Calculated properties

According to transition-state theory on rev-vdW-DF2//r2SCAN+rVV10, the reaction SiH3CH3(g) → SiH2CH3* + H* (dissociative adsorption) at the two atoms of one dimer (bare Si and bare Si) on clean Si(001)-(2×1) surface, ε_xx = ε_yy = +1.5% (2.44 nm² supercell) (remark: r2SCAN+rVV10 missed its lab check on barriers) has a log10 of the rate of crossing the barrier in s⁻¹ (from the gas at 1 Torr, per free site, 400 °C) of 3.1, a log10 of the rate of crossing the barrier in s⁻¹ (from the gas at 1 Torr, per free site, 600 °C) of 2.8, a log10 of the rate of crossing the barrier in s⁻¹ (from the gas at 1 Torr, per free site, 800 °C) of 2.7, a log10 of the rate of crossing the barrier in s⁻¹ (from the gas at 1 Torr, per free site, 1000 °C) of 2.7, a log10 of the rate constant of crossing the barrier in s⁻¹ (from the adsorbed state, 400 °C) of 10.0 and a log10 of the rate constant of crossing the barrier in s⁻¹ (from the adsorbed state, 600 °C) of 10.5.

At the transition-state theory on ωB97M-V//r2SCAN+rVV10 with a CCSD(T) cluster correction level, the ligand transfer F* + SiHCl(CH3)2 → Cl* + SiHF(CH3)2, which hands Cl to a top Si atom (originally bonded to 3 O and 1 F) on amorphous SiO2 with 4.1 F per nm² (1.45 nm² cell) (remark: r2SCAN+rVV10 missed its lab check on barriers; one patch of a glass that a learned potential made) shows a log10 of the rate of crossing the barrier in s⁻¹ (from the gas at 1 Torr, per free site, 150 °C) of -18.8, a log10 of the rate of crossing the barrier in s⁻¹ (from the gas at 1 Torr, per free site, 250 °C) of -15.2, a log10 of the rate of crossing the barrier in s⁻¹ (from the gas at 1 Torr, per free site, 350 °C) of -12.7, a log10 of the rate constant of crossing the barrier in s⁻¹ (from the adsorbed state, 150 °C) of -12.0, a log10 of the rate constant of crossing the barrier in s⁻¹ (from the adsorbed state, 250 °C) of -7.5 and a log10 of the rate constant of crossing the barrier in s⁻¹ (from the adsorbed state, 350 °C) of -4.4.

According to transition-state theory on HSE06-D3(BJ)//r2SCAN+rVV10, the reaction Si3H8(g) → SiH(SiH3)2* + H* (dissociative adsorption; SiH(SiH3)2 goes to the Ge atom and H to the Si atom) at neighbouring atoms of two dimers in one row (bare Si and bare Ge) on clean silicon (001) surface with a 2×1 reconstruction (2.36 nm² supercell) (remark: r2SCAN+rVV10 missed its lab check on barriers; a state with two lone dangling bonds may have a lower, spin-polarized form) has a log10 of the rate of crossing the barrier in s⁻¹ (from the gas at 1 Torr, per free site, 400 °C) of 3.7, a log10 of the rate of crossing the barrier in s⁻¹ (from the gas at 1 Torr, per free site, 600 °C) of 3.0, a log10 of the rate of crossing the barrier in s⁻¹ (from the gas at 1 Torr, per free site, 800 °C) of 2.7, a log10 of the rate of crossing the barrier in s⁻¹ (from the gas at 1 Torr, per free site, 1000 °C) of 2.5, a log10 of the rate constant of crossing the barrier in s⁻¹ (from the adsorbed state, 400 °C) of 8.4 and a log10 of the rate constant of crossing the barrier in s⁻¹ (from the adsorbed state, 600 °C) of 9.3.